Calculated properties

- hydrogen interstitial near the interface between monoclinic HfO2(001) and amorphous SiO2, 4.4 Å into the amorphous SiO2 from interface 2, bonded to 1 O at charge +1, bonded to 1 Si at charge -1, Fermi level at the VBM of monoclinic HfO2, against H2 molecules: r²SCAN (remark: one site in one model; not checked against measurements) defect formation energy in charge state 0 2.32 eV, defect formation energy in charge state -1 4.17 eV
- atomic H adsorbed on Ru(0001) precovered with 11.8 Si per nm², 1.02 nm² cell: RPBE//rev-vdW-DF2 (remark: the same calculation in rev-vdW-DF2 missed its lab check on clean surfaces; the surface itself rearranges; the layer rearranges into a lower form than its reference) formation energy referenced to gas-phase H2 -0.64 eV, adsorption energy difference from the bare surface (positive if weaker) -0.17 eV
- one added water molecule (whole or as two hydroxyls) in amorphous In-Ga oxide (In:Ga = 1:1), at a site beside a void where it rests at charge 0 as two hydroxyls, with O bonded to In at 2.15 Å, Ga at 2.19 Å, In at 2.34 Å, and O bonded to In at 2.21 Å, In at 2.29 Å, Fermi level at the conduction band minimum, against water vapour: DD-PBE0 (remark: a learned potential made the glass; not checked against measurements, and a related check on crystals missed; without dispersion; one site in one model) formation energy in charge state 0 -0.94 eV
- substitutional fluorine impurity (F_O) in low-density (4.75 g cm⁻³) amorphous InGaZnO4, mean for 4 sites with 1 indium and 1 gallium next to the defect anion, Fermi level at the bottom of the conduction band, ½F2 and ½O2 as references: HSE (remark: a learned potential made the glass; not checked against measurements) formation energy in charge state +1 -0.39 eV
- OH on Mo(321): rev-vdW-DF2 (remark: this method missed its lab check) ΔE_form (ref. H2O(g) and H2(g)) -1.81 eV
- N on O's site in amorphous In2O3, at an O site originally bonded to In at 2.10 Å, In at 2.18 Å, In at 2.21 Å, In at 2.22 Å, Fermi level at the conduction band minimum, against ½N2 and ½O2: HISS (remark: a learned potential made the glass; not checked against measurements, and a related check on crystals missed; one site in one model) formation energy in charge state +1 5.17 eV, formation energy in charge state -1 4.10 eV
- AlH(acac) adsorbed on the Al/Ni-terminated (110) surface of NiAl, acac: acetylacetonate: optB88-vdW//rev-vdW-DF2 (remark: the same calculation in rev-vdW-DF2 missed its lab check) ΔE_form (ref. Al(s), CH4(g), H2O(g), H2(g)) 2.15 eV
- Ni(Me-amd) adsorbed on Ni(111), Me-amd: N,N'-dimethylacetamidinate: RPBE//rev-vdW-DF2 (remark: the same calculation in rev-vdW-DF2 missed its lab check) ΔE_form (ref. Ni(s), CH4(g), NH3(g), H2(g)) 6.29 eV
- cyclo[C(O)CH2CHCHCHCH2CH2CH] surface species on copper (111): rev-vdW-DF2 (remark: this method missed its lab check) formation energy (gas-phase references: H2O, CH4, H2) 8.64 eV
- atomic oxygen on the (111) surface of rhodium precovered with 1.9 ethylcyclopentadienyl groups per square nanometer, simulation cell of 1.57 nm² in the surface plane: r²SCAN+rVV10//rev-vdW-DF2 (remark: the same calculation in rev-vdW-DF2 missed its lab check on clean surfaces; the slab's lower magnetic state isn't used) ΔE_form (ref. H2O(g) and H2(g)) 0.26 eV
- atomic B adsorbate on the Si termination of PtSi(011) (b < a < c): r²SCAN+rVV10//rev-vdW-DF2 (remark: the same calculation in rev-vdW-DF2 missed its lab check) ΔE_form (ref. BH3(g) and H2(g)) 0.23 eV
- EtCp adsorbed on Co(0001): rev-vdW-DF2 (remark: this method missed its lab check) ΔE_form (ref. CH4(g) and H2(g)) 5.29 eV
- Ta((CH3)3CNH2)(NH) adsorbed on N-terminated ε-TaN(10-11): RPBE//rev-vdW-DF2 (remark: the same calculation in rev-vdW-DF2 missed its lab check) ΔE_form (ref. Ta(s), CH4(g), NH3(g), H2(g)) 2.39 eV
- SiIN(C(CH3)(NCH3))(CH3) adsorbed on Si-terminated IrSi(011) (axes b < a < c): optB88-vdW//rev-vdW-DF2 (remark: the same calculation in rev-vdW-DF2 missed its lab check) formation energy with respect to gaseous CH4, NH3, SiH4, HI and H2 -0.03 eV
- SiOH surface species on an WSi2(112) slab (tetragonal, Si-terminated): r²SCAN+rVV10//rev-vdW-DF2 (remark: the same calculation in rev-vdW-DF2 missed its lab check) formation energy (gas-phase references: H2O, SiH4, H2) -1.08 eV
- an interstitial O2 molecule in amorphous Ga-Zn oxide (Ga:Zn = 1:5), at a site beside a void where it rests at charge 0 as a triplet O2 molecule, with O bonded to no metal, and O bonded to Zn at 2.38 Å, Fermi level at the conduction band minimum, against O2 gas: r²SCAN (remark: a learned potential made the glass; not checked against measurements, and a related check on crystals missed; without dispersion; one site in one model) formation energy in charge state 0 0.10 eV, formation energy in charge state -1 -0.78 eV
- cyclo[CH(SiI2)CHCHCHCH]* on Si-terminated C54-TiSi2(111): optB88-vdW//rev-vdW-DF2 (remark: the same calculation in rev-vdW-DF2 missed its lab check) E_f (vs. HI(g), SiH4(g), CH4(g), H2(g)) 3.03 eV
- ScI2* on Al/Sc-terminated Al3Sc(111): optB88-vdW//rev-vdW-DF2 (remark: the same calculation in rev-vdW-DF2 missed its lab check) formation energy relative to Sc(s), HI(g) and H2(g) -5.20 eV
- CCCC* on Al/Ir-terminated IrAl(110): rev-vdW-DF2 (remark: this method missed its lab check) ΔE_form (ref. CH4(g) and H2(g)) 7.68 eV
- H adatom on the Ir(111) surface with an initial Si areal density of 15.5 nm⁻², simulation cell of 1.61 nm² in the surface plane: r²SCAN+rVV10//rev-vdW-DF2 (remark: the same calculation in rev-vdW-DF2 missed its lab check on clean surfaces) formation energy referenced to gas-phase H2 -0.21 eV
- a Si vacancy near the interface of SiO2 on 4H-SiC(11-20), 5.3 Å into the 4H-SiC from interface 2, at a site bonded to 4 C, Fermi level at the VBM of 4H-SiC, against Si: r²SCAN (remark: one site in one model; the defect moves or rebonds away from this site; not checked against measurements) defect formation energy in charge state +2 4.83 eV, defect formation energy in charge state +1 5.72 eV, defect formation energy in charge state 0 7.23 eV
- interstitial H near the interface of orthorhombic Hf0.5Zr0.5O2(100) on amorphous SiO2, 2.8 Å into the amorphous SiO2 from interface 2, bonded to 1 O at charge +1, bonded to 1 Si + 1 Zr at charge -1, Fermi level at the VBM of orthorhombic Hf0.5Zr0.5O2, against H2 molecules: HISS (remark: one site in one model; its depth differs with its charge; not checked against measurements) defect formation energy in charge state +1 -3.44 eV, defect formation energy in charge state -1 5.29 eV
- (O2)_i in amorphous In–Ga–Zn–O (In:Ga:Zn = 3:1:1), adjacent to a void, where the charge 0 state is a triplet O2 molecule with no metal bound to either O, Fermi energy at the conduction band edge, relative to gaseous O2: HISS (remark: a learned potential made the glass; not checked against measurements, and a related check on crystals missed; without dispersion; one site in one model) formation energy in charge state 0 0.79 eV, formation energy in charge state -1 0.59 eV, formation energy in charge state -2 -0.01 eV
- (O2)_i in amorphous In–Ga–Zn–O (In:Ga:Zn = 1:1:2), adjacent to a void, where the charge 0 state is a triplet O2 molecule with no metal bound to either O, Fermi energy at the conduction band edge, relative to gaseous O2: HSE06 (relaxed in HSE06) (remark: a learned potential made the glass; not checked against measurements, and a related check on crystals missed; without dispersion; one site in one model) formation energy in charge state 0 0.46 eV, formation energy in charge state -1 0.15 eV, formation energy in charge state -2 -0.28 eV